First-principles data

Formula  Symmetry  Case  Method  Remark  Highest Γ-point phonon frequency [cm^-1]
SnSi$_{3}$CGe$_{3}$  P3m1  -  r²SCAN  without LO-TO splitting  706
Ba$_{2}$IrZnN  P4/mmm  -  HISS+SOC  without LO-TO splitting  807
zirconium nitride  P$\bar{6}$2m  ε$_{biax}$ = -1.2% in the (0001) plane  GGA-PBEsol  without LO-TO splitting  702
BaRh3B2  P6/mmm  +2% biaxial strain in the (0001) plane, other dimensions held  r²SCAN  without LO-TO splitting  521
Hf$_{2}$PtSe$_{6}$  R$\bar{3}$  -  HSE06+D3(BJ)  without LO-TO splitting  238
Ag$_{3}$ZnAl$_{6}$  P$\bar{3}$m1  -  GGA-PBEsol  without LO-TO splitting  351
Ti$_{2}$RuSi$_{2}$  Immm  ε$_{biax}$ = -0.8% in the (001) plane  PET-OMat-S (machine-learned potential)  without LO-TO splitting  513
MgZrIrTl  F$\bar{4}$3m  -  HSE  without LO-TO splitting  284
Cr3Mo2WB6  C2  -  r²SCAN  without LO-TO splitting  792
HfNbGe2  R-3m  -  GGA-PBEsol  without LO-TO splitting  268
ordered CsSbSe$_{0.5}$Te$_{1.5}$  P1  -  GGA-PBEsol  without LO-TO splitting  217
NiAs-type IrSb  -  uniaxially strained by +3.6% along [1$\bar{1}$00]  MACE-MPA-0 (machine-learned potential)  without LO-TO splitting  166
AuCd2AlSe4  I-42m  -  GGA-PBEsol  without LO-TO splitting  336
ordered Ta$_{3}$Mo$_{0.5}$W$_{1.5}$  Amm2  -  r²SCAN  without LO-TO splitting  216
NaBrF$_{2}$  P6$_{3}$/mmc  -  r2SCAN+D3(BJ)  without LO-TO splitting  524
CdPbF$_{6}$  R$\bar{3}$  -  PET-MAD-S 1.6 (machine-learned potential)  without LO-TO splitting  546